## amorphous In-Ga-Zn oxide (In:Ga:Zn = 5:1:6), O atom (bonded to 1 In and 3 Zn; 3.08 Å from the defect) at an O vacancy (charge 0; the missing O was bonded to 3 In and 1 Zn; nearest metals Zn at 1.6 Å, In at 2.1 Å, In at 2.3 Å, In at 2.8 Å and In at 2.9 Å)
r2SCAN results
remark: such values missed their lab check; a learned potential made the glass
¹⁷O C_Q: -2.63 MHz
η (EFG): 0.52

## a-In-Ga-O (cation ratio In:Ga = 2:1), O atom (bonded to 3 In and 1 Ga; 3.83 Å from the defect) at interstitial H (charge -1; as H on metal; nearest metals Ga at 1.7 Å, In at 2.2 Å, In at 2.8 Å, Ga at 2.9 Å and Ga at 3.1 Å)
LAK on r²SCAN geometries results
remark: such values missed their lab check; a learned potential made the glass; the structure isn't a minimum in HSE06; usually not the lowest form at this charge
¹⁷O C_Q: -0.96 MHz

## a-InGaZnO (In:Ga:Zn = 1:2:1), O atom (bonded to 1 Ga and 2 Zn; 1.75 Å from the defect) at an O vacancy holding two H (charge +2; as one H on metal and a hydroxyl; the missing O was bonded to 2 Ga and 1 Zn; nearest metals Ga at 1.7 Å, Zn at 2.1 Å, Ga at 2.9 Å, Ga at 3.1 Å and Zn at 3.3 Å)
r2SCAN results
remark: such values missed their lab check; a learned potential made the glass; includes a lasting rearrangement of the glass; the sign means little, as η is near 1
¹⁷O C_Q: -3.58 MHz
η (EFG): 0.94

## amorphous In-Ga oxide (In:Ga = 1:2), O atom (bonded to 3 Ga; 3.84 Å from the defect) at an O vacancy holding two H (charge +2; as one H on metal and a hydroxyl; the missing O was bonded to 2 Ga; nearest metals Ga at 1.8 Å, Ga at 2.0 Å, Ga at 2.7 Å, In at 3.3 Å and In at 3.5 Å)
r2SCAN results
remark: such values missed their lab check; a learned potential made the glass
¹⁷O C_Q: 4.80 MHz
η (EFG): 0.54

## a-Ga-Zn-O (cation ratio Ga:Zn = 5:1), O atom (bonded to 3 Ga at 1.82 to 1.98 Å) (the higher in coupling of 2 such), defect-free, quenched sample 6
HSE06 on r²SCAN geometries results
remark: such values missed their lab check; a learned potential made the glass
¹⁷O C_Q: 5.99 MHz

## am-In2O3, O atom (bonded to 3 In; 2.53 Å from the defect) at an O vacancy (charge +2; the missing O was bonded to 4 In; nearest metals In at 2.5 Å, In at 2.5 Å, In at 2.5 Å, In at 2.7 Å and In at 3.5 Å)
r2SCAN results
remark: such values missed their lab check; a learned potential made the glass
¹⁷O C_Q: 4.97 MHz
η (EFG): 0.88

## am-Ga2O3, O atom (bonded to 3 Ga at 1.81 to 2.03 Å), defect-free, quenched sample 7
HSE06 on r²SCAN geometries results
remark: such values missed their lab check; a learned potential made the glass
¹⁷O C_Q: 6.29 MHz

## a-Ga-Zn-O (cation ratio Ga:Zn = 1:5), O atom (bonded to 1 Ga and 3 Zn at 1.86 to 2.30 Å), defect-free, quenched sample 7
r2SCAN results
remark: such values missed their lab check; a learned potential made the glass
¹⁷O C_Q: -2.97 MHz
η (EFG): 0.81

## a-InGaZnO (In:Ga:Zn = 10:1:1), O atom (bonded to 3 In and 1 Ga at 1.87 to 2.56 Å), defect-free, quenched sample 6
r2SCAN results
remark: such values missed their lab check; a learned potential made the glass
¹⁷O C_Q: 3.38 MHz
η (EFG): 0.26

## amorphous In-Zn oxide (In:Zn = 5:1), O atom (bonded to 3 In and 1 Zn at 2.01 to 2.22 Å), defect-free, quenched sample 7
HSE06 on r²SCAN geometries results
remark: such values missed their lab check; a learned potential made the glass
¹⁷O C_Q: -2.12 MHz

## a-InGaZnO (In:Ga:Zn = 3:2:1), O atom (bonded to 2 In and 1 Ga; to 2 In, 1 Ga and 1 Zn without the defect; 3.64 Å from the defect) at interstitial H (charge -1; as a hydroxyl; nearest metals Ga at 2.3 Å, Ga at 2.5 Å, In at 2.6 Å, In at 3.1 Å and In at 3.2 Å)
HSE06 on r²SCAN geometries results
remark: such values missed their lab check; a learned potential made the glass; metals trap two of the electrons, and in HSE06 such forms are almost never as stable as charge +1; includes a lasting rearrangement of the glass
¹⁷O C_Q: -4.52 MHz

## a-In-Ga-O (cation ratio In:Ga = 3:1), O atom (bonded to 3 Ga; 3.11 Å from the defect) at an O vacancy holding one H (charge -1; as H on metal; the missing O was bonded to 3 In and 1 Ga; nearest metals In at 2.1 Å, In at 2.2 Å, Ga at 2.5 Å, In at 2.7 Å and In at 3.6 Å)
LAK on r²SCAN geometries results
remark: such values missed their lab check; a learned potential made the glass; it may ionize in a larger cell; metals trap two of the electrons, and in HSE06 such forms are almost never as stable as charge +1
¹⁷O C_Q: 4.74 MHz

## a-Ga-Zn-O (cation ratio Ga:Zn = 2:1), O atom (bonded to 2 Ga and 1 Zn; to 2 Ga and 2 Zn without the defect; 3.85 Å from the defect) at interstitial H (charge +1; as a hydroxyl; nearest metals Zn at 2.4 Å, Zn at 2.5 Å, Ga at 2.6 Å, Zn at 2.7 Å and Ga at 3.0 Å)
r2SCAN results
remark: such values missed their lab check; a learned potential made the glass; includes a lasting rearrangement of the glass
¹⁷O C_Q: 3.84 MHz
η (EFG): 0.26

## a-Ga-Zn-O (cation ratio Ga:Zn = 1:2), O atom (bonded to 2 Ga and 2 Zn; 3.52 Å from the defect) at an O vacancy (charge +2; the missing O was bonded to 1 Ga and 2 Zn; nearest metals Zn at 2.3 Å, Zn at 2.6 Å, Ga at 2.9 Å, Zn at 3.1 Å and Zn at 3.1 Å)
LAK on r²SCAN geometries results
remark: such values missed their lab check; a learned potential made the glass
¹⁷O C_Q: 1.57 MHz

## a-In-Ga-O (cation ratio In:Ga = 1:1), O atom (bonded to 1 In and 2 Ga; to 2 In and 2 Ga without the defect; 3.49 Å from the defect) at an O vacancy (charge +2; the missing O was bonded to 1 In and 2 Ga; nearest metals Ga at 1.8 Å, In at 1.9 Å, Ga at 2.9 Å, Ga at 3.2 Å and In at 3.7 Å)
HSE06 on r²SCAN geometries results
remark: such values missed their lab check; a learned potential made the glass
¹⁷O C_Q: 6.02 MHz

## a-Ga-Zn-O (cation ratio Ga:Zn = 1:1), O atom (bonded to 2 Ga and 1 Zn; 2.96 Å from the defect) at an O vacancy (charge 0; the missing O was bonded to 1 Ga and 3 Zn; nearest metals Zn at 1.6 Å, Ga at 1.6 Å, Zn at 1.8 Å, Ga at 3.0 Å and Zn at 3.0 Å)
HSE06 on r²SCAN geometries results
remark: such values missed their lab check; a learned potential made the glass
¹⁷O C_Q: 6.42 MHz